When Al on Si's site next to S on Si's site in diamond cubic Si (Fd-3m) (charge 0, spin 1/2, about Cs symmetry, nucleus: Si with 3 Si at 2.32 Å, with the most spin) is calculated with HSE, the site spin magnetisation (Voronoi-cell integration) is 0.369 electrons, the site-projected net spin of s character (PAW sphere) is 0.019 electrons and the p-projected spin magnetization within the atom's PAW sphere is 0.132 electrons.